Computed values

When Ru(EtCp)2 adsorbed on fluorinated wurtzite ZnO(10-10), with 11.9 F per nm² (coverage 0.50 per nm², intact) is calculated with r2SCAN+rVV10 (remark: the surface is metastable, as it has a lower form; a bond of the surface opens), the shortest bond from adsorbate Ru to surface Zn is 2.56 Å and the largest change in Ru-C bond length on adsorption is 0.056 Å.